| crystal | system | method | remark | result |
|---|---|---|---|---|
| a-InZnO (In:Zn = 1:3) | In atom (bonded to 6 O at 2.10 to 2.37 Å), defect-free, quenched sample 6 | LAK on r2SCAN geometries | such values missed their lab check, which had only other elements; a learned potential made the glass; the sign means little, as η is near 1 | C_Q(¹¹⁵In) 237 MHz |
| clean monoclinic HfO2(001) slab | surface O atom (bonded to 2 Hf, and to Si of the adsorbate; 0.1 Å below the adsorbate-free surface's top heavy atom; one of 2 alike) beside reacted trisilylamine (split into H8NSi3 (on Hf and O) and H (on Hf)), coverage 0.95 per nm² | PBEsol ΔSCF on r2SCAN+rVV10 geometries | its lab check passed, but had no case like this; the surface is metastable, as it has a lower form; other products may be lower | O 1s BE (vs. E_vac of the adsorbate-free surface, one-point calibration to experiment) 536.63 eV; binding energy offset of the oxygen 1s photoemission peak from the substrate's own peak 0.45 eV |
| the reaction AlH(CH3)2* → Al(CH3)2* + H* on Al/Co-terminated CoAl(110) precovered with 6.6 Cl per nm² | 0.91 nm² cell | RPBE//rev-vdW-DF2 | it binds differently on the clean surface | change in transition-state energy from the clean surface, with both energies relative to the gas 1.13 eV |
| clean silicon (100) surface with p(2×2) dimer buckling | band of the symmetric C-H stretch of CH3 bonded to Si (3 modes per cell) at the reacting site after the step SiMe3Cl → SiMe3* + Cl*, 1.2 nm² cell | rev-vdW-DF2 | not checked against measurements; the product may have lower forms | infrared intensity per cell for polarization perpendicular to the surface 1.8 km/mol |